The reaction H(g) → H(surface) on initially bare 4H-SiC(11-20), after adsorbing 1.9 H per nm² (1.07 nm² cell) was studied in HSE06//r²SCAN+rVV10 (remark: r2SCAN+rVV10 missed its lab check on metals), where its coverage-averaged reaction energy, 0 → this coverage equals -3.53 eV. Within r²SCAN+rVV10, the reaction HF(g) → F(surface) + 1/2 H2(g) on initially bare GaAs(110), after adsorbing 1.5 F per nm² (1.35 nm² cell) (remark: this method missed its lab check on metals; a rebuilt layer, which a real surface needn't reach) is found to have a coverage-averaged reaction energy, 0 → this coverage of -0.44 eV. Within r²SCAN+rVV10, the reaction 1/2 O2(g) → O(surface) on Ge(111):Cl (1 ML Cl on the top Ge atoms) after adsorption of 0.8 O per nm² (1.25 nm² surface cell) (remark: this method missed its lab check on metals; a rebuilt layer, which a real surface needn't reach) is found to have a coverage-averaged reaction energy, 0 → this coverage of -1.58 eV. Within HSE06//r²SCAN+rVV10, the reaction OH(surface) + 1/2 F2(g) → F(surface) + 1/2 O2(g) + 1/2 H2(g) on OH-capped Si(111) with 7.8 OH per nm² swapped for F (one OH on every top Si before exchange) (1.15 nm² surface cell) (remark: r2SCAN+rVV10 missed its lab check on metals) is found to have a coverage-averaged reaction energy, 0 → this coverage of -0.60 eV. The reaction O(surface) + 2 HBr(g) → 2 Br(surface) + H2O(g) on bare tetragonal SrTiO3(001), SrO-ended, after 2.5 O per nm² were each replaced by 2 Br (1.21 nm² surface cell) was studied in r²SCAN+rVV10 (remark: not checked against measurements; a rebuilt layer, which a real surface needn't reach), where its coverage-averaged reaction energy, 0 → this coverage equals -3.26 eV and its mean energy of reaction for raising the coverage from 0.8 per nm² to this value equals -2.94 eV. Within r²SCAN+rVV10, the reaction 1/2 O2(g) → O(surface) on O/Si0.5Ge0.5(100)-p(2×2) (buckled dimers) at 1.6 O nm⁻², from the clean surface (1.23 nm² surface cell) (remark: this method missed its lab check on metals; a rebuilt layer, which a real surface needn't reach; one random arrangement of the alloy) is found to have a coverage-averaged reaction energy, 0 → this coverage of -3.89 eV and a mean energy of reaction for raising the coverage from 0.8 per nm² to this value of -3.94 eV. Within rev-vdW-DF2//r²SCAN+rVV10, the reaction 1/2 Br2(g) → Br(surface) on iridium (100) surface, bare before adsorption, with 6.8 × 10¹⁴ Br atoms/cm² adsorbed (1.18 nm² surface cell) (remark: r2SCAN+rVV10 missed its lab check) is found to have a coverage-averaged reaction energy, 0 → this coverage of -1.95 eV and a mean energy of reaction for raising the coverage from 3.4 per nm² to this value of -1.89 eV. Within rev-vdW-DF2//r²SCAN+rVV10, the reaction F(g) → F(surface) on W(110), with half a layer of O in threefold hollows (2×1), after adsorbing 7.1 F per nm² (1.13 nm² cell) (remark: r2SCAN+rVV10 missed its lab check; a rebuilt layer, which a real surface needn't reach) is found to have a coverage-averaged reaction energy, 0 → this coverage of -4.81 eV. The reaction O(surface) + 2 HCl(g) → 2 Cl(surface) + H2O(g) on Cl-substituted rutile GeO2(110) (initially bare, 5.6 O/nm² replaced, 2 Cl per O) (1.07 nm² surface cell) was studied in rev-vdW-DF2//r²SCAN+rVV10 (remark: not checked against measurements; a rebuilt layer, which a real surface needn't reach; sensitive to the slab's thickness), where its coverage-averaged reaction energy, 0 → this coverage equals -0.64 eV and its mean energy of reaction for raising the coverage from 3.7 per nm² to this value equals -0.60 eV. Within rev-vdW-DF2//r²SCAN+rVV10, the reaction 1/2 I2(g) → I(surface) on ruthenium (10-10) surface, bare before adsorption, with 1.1 × 10¹⁴ I atoms/cm² adsorbed (0.92 nm² surface cell) (remark: r2SCAN+rVV10 missed its lab check; r2SCAN+rVV10's magnetism here may be an artefact) is found to have a coverage-averaged reaction energy, 0 → this coverage of -2.41 eV. Within RPBE//r²SCAN+rVV10, the reaction S(g) → S(surface) on rhodium (111) surface, bare before adsorption, with 1.3 × 10¹⁴ S atoms/cm² adsorbed (0.75 nm² surface cell) (remark: r2SCAN+rVV10 missed its lab check; r2SCAN+rVV10's magnetism here may be an artefact) is found to have a coverage-averaged reaction energy, 0 → this coverage of -4.95 eV. Within r²SCAN+rVV10, the reaction Br(g) → Br(surface) on aluminum (100) surface, bare before adsorption, with 12.6 × 10¹⁴ Br atoms/cm² adsorbed (1.27 nm² surface cell) (remark: this method missed its lab check; a rebuilt layer, which a real surface needn't reach) is found to have a coverage-averaged reaction energy, 0 → this coverage of -3.12 eV. Within rev-vdW-DF2//r²SCAN+rVV10, the reaction NH2(surface) + HCl(g) → Cl(surface) + NH3(g) on GaN(0001) with every outermost Ga singly capped (NH2:NH3 = 3:1), following NH2 → Cl ligand exchange at 2.9 nm⁻² (1.05 nm² surface cell) (remark: not checked against measurements; the polar slab has an unscreened field) is found to have a coverage-averaged reaction energy, 0 → this coverage of -1.11 eV and a mean energy of reaction for raising the coverage from 1.0 per nm² to this value of -1.02 eV. Within RPBE//r²SCAN+rVV10, the reaction H2S(g) → S(surface) + H2(g) on molybdenum (211) surface, bare before adsorption, with 8.3 × 10¹⁴ S atoms/cm² adsorbed (0.97 nm² surface cell) (remark: r2SCAN+rVV10 missed its lab check; a rebuilt layer, which a real surface needn't reach; r2SCAN+rVV10's magnetism here may be an artefact) is found to have a coverage-averaged reaction energy, 0 → this coverage of -2.03 eV. The reaction O(surface) + Br2(g) → 2 Br(surface) + 1/2 O2(g) on initially bare monoclinic WO3(001), after replacing 5.5 O per nm² by 2 Br each (1.08 nm² cell) was studied in r²SCAN+rVV10 (remark: not checked against measurements; a rebuilt layer, which a real surface needn't reach), where its coverage-averaged reaction energy, 0 → this coverage equals 1.17 eV. The reaction O(surface) + F2(g) → 2 F(surface) + 1/2 O2(g) on (001) face of fluorinated anatase TiO2 (terminal F: 4.7 per nm²) after 2.3 O per nm² were each replaced by 2 F atoms (1.28 nm² surface cell) was studied in RPBE//r²SCAN+rVV10 (remark: not checked against measurements; a rebuilt layer, which a real surface needn't reach), where its coverage-averaged reaction energy, 0 → this coverage equals -3.79 eV.